First-principles data

We ran PBEsol on ZnAlPS (space group R3m) and found that its Debye characteristic temperature from elastic data is 433.2 K.
We ran HSE06 on Hf3SnO8 (space group I-42m) (remark: doubtful: two programs disagree under PBEsol) and found that its theoretical E_g is 5.59 eV.
When orthorhombic MgSiN2 (space group Pna21) (+2.4% uniaxial strain along [100]) is calculated with MACE-MPA-0 (machine-learned potential), the total energy per atom referenced to zero strain is 4.542 meV atom⁻¹ and the σ (uniaxial, tension positive) is 5.648 GPa.
When B20 AlPt (space group P2₁3) (+3.6% [111] uniaxial strain) is calculated with PBEsol, the mean density of states in a window of roughly ±0.2 eV centred on E_F is 0.210 states/eV per atom, the total energy per atom referenced to zero strain is 11.27 meV atom⁻¹ and the σ (uniaxial, tension positive) is 6.767 GPa.
We ran r2SCAN+D3(BJ) on ordered Ga₀.₈₇₅Al₀.₁₂₅S (space group P3m1) (+1% [112̄0] uniaxial strain) and found that its total energy per atom referenced to zero strain is 0.747 meV atom⁻¹ and its σ (uniaxial, tension positive) is 1.104 GPa.
We ran r²SCAN on β-cristobalite SiO₂ (space group I4̄2d) (+0.8% (001) biaxial strain) and found that its total energy per atom referenced to zero strain is -0.011 meV atom⁻¹ and its direction-averaged in-plane stress σ_ip (positive for tension) is 0.325 GPa.
When MgLiNaS₂ (space group I4̄m2) is calculated with HSE06, the theoretical E_g is 3.53 eV.
When ordered MoGe₀.₅Si₁.₅ (space group P4/mmm) is calculated with PET-OMAD-S (machine-learned potential), the K_0 is 195 GPa.
We ran r2SCAN+SOC on In2Te (space group R-3m) (at 8 GPa) and found that its mean density of states in a window of roughly ±0.2 eV centred on E_F is 0.300 states/eV per atom.
We ran SevenNet-0 (machine-learned potential) on W₂Ta₃N₅ (space group P6̄m2) and found that its average volume per atom is 10.7 Å³/atom.
When Cd₃ZnHg₂Se₆ (space group P1) is calculated with Stillinger-Weber (force field), the K_0 is 55 GPa.
When TiTaGe2 (space group Pmmm) is calculated with LDA (VWN), the theoretical E_g is 0.00 eV.
When RbCaH2F (space group P4/mmm) is calculated with r2SCAN+D4, the static k value is 10.1.
When Au₉Pt₂Ni (space group C2/m) (+3% (001) biaxial strain) is calculated with EAM (force field), the total energy per atom referenced to zero strain is 16.20 meV atom⁻¹ and the direction-averaged in-plane stress σ_ip (positive for tension) is 4.873 GPa.
When Na3BrF2 (space group P-3m1) is calculated with LDA, the average volume per atom is 15.5 Å³/atom.
When ZnHgCd₂Se₄ (space group Cm) (+0.8% (001) biaxial strain) is calculated with LDA, the average volume per atom is 26.3 Å³/atom.
When PbCuY₃S₇ (space group P6₃) is calculated with r²SCAN, the min. optical phonon freq. at Γ (imag. as negative) is 41.93 1/cm.
When Ga₂Au₂YMg (space group P3̄m1) is calculated with PBEsol, the ρλ perpendicular to the c-axis is 11.88 10⁻¹⁶ Ω m², the ρλ figure of merit for c-axis transport is 8.817 10⁻¹⁶ Ω m², the isotropic Poisson ratio (VRH) is 0.324, the polycrystalline longitudinal elastic wave velocity v_l is 3.861 km/s, the transverse sound velocity v_t of the polycrystalline aggregate is 1.968 km/s and the Debye characteristic temperature from elastic data is 247.0 K.
When Cu₂MoZr₃ (space group P4/mmm) is calculated with PET-OMat-S (machine-learned potential), the formation energy is -0.10 eV atom⁻¹.
We ran PBE0 on Sn2Ge2STe3 (space group R3m) (-1.5% biaxial strain in the (0001) plane) and found that its theoretical E_g is 0.86 eV.
When MgBeSi2As4 (space group I-4) is calculated with PBEsol, the elastic stiffness coefficient c13 is 54.37 GPa, the elastic stiffness coefficient c33 is 107.4 GPa, the elastic stiffness coefficient c44 is 49.79 GPa, the isotropic Poisson ratio (VRH) is 0.271, the polycrystalline longitudinal elastic wave velocity v_l is 5.640 km/s and the transverse sound velocity v_t of the polycrystalline aggregate is 3.159 km/s.
We ran SevenNet-0 (machine-learned potential) on PdPtRhTa (space group I4̄m2) (remark: without LO-TO splitting) and found that its highest optical phonon frequency at Γ is 164 1/cm.
We ran BEEF-vdW on Ru₇Ta (space group P6̄m2) and found that its average volume per atom is 14.5 Å³/atom.
When NaH₃N₃C₃O₃Cl (space group R3m) (-2.25% (0001) biaxial strain) is calculated with LDA, the theoretical minimum direct band gap is 4.880 eV.
When Al₃PdZr₃Ge₂ (space group P6̄2m) is calculated with PBEsol, the K_0 is 133 GPa.
We ran HSE06 on CuW (space group P6₃/mmc) and found that its mean density of states in a window of roughly ±0.2 eV centred on E_F is 0.717 states/eV per atom and its mean magnitude of the group velocity on the Fermi surface is 3.392 10⁵ m/s.
We ran PBE0 on GaYAg₂Se₄ (space group I4̄) and found that its elastic stiffness coefficient c33 is 65.11 GPa, its elastic stiffness coefficient c44 is 13.23 GPa, its isotropic Poisson ratio (VRH) is 0.396, its polycrystalline longitudinal elastic wave velocity v_l is 3.505 km/s, its transverse sound velocity v_t of the polycrystalline aggregate is 1.457 km/s and its Debye characteristic temperature from elastic data is 161.8 K.
When La2InTe (space group P4/mmm) is calculated with r²SCAN, the D_calc is 6.165 g cm⁻³, the average nearest-neighbor distance is 3.271 Å, the a is 4.627 Å, the c-axis lattice parameter is 6.546 Å and the In-site bond length averaged over the 6 nearest neighbours is 3.272 Å.
We ran HSE06 on ordered CaS₀.₅Se₀.₅ (space group R3m) and found that its theoretical E_g is 3.14 eV.
We ran PBEsol+SOC on Pt₂TiZrSi₂ (space group P4̄m2) (-2.4% (100) biaxial strain) and found that its theoretical minimum direct band gap is 0.911 eV.
We ran r²SCAN on TaLiN₂ (space group R3̄m) and found that its average volume per atom is 10.4 Å³/atom.
When ordered GaP₀.₂Sb₀.₈ (space group I4̄) is calculated with B3PW91, the theoretical minimum direct band gap is 1.269 eV.